the gas-phase dissociation SiH(OH)2 → Si(OH)2 + H
functional: PBE0-D3(BJ)//ωB97X-D3(BJ)
remark: not checked against measurements
energy required to break the bond at T = 0 K: 1.80 eV

removal of one oxygen atom from an isolated HfO₂ molecule to leave HfO
functional: B2GP-PLYP-D3(BJ)//ωB97X-D3(BJ)
remark: not checked against measurements
energy required to break the bond at T = 0 K: 5.44 eV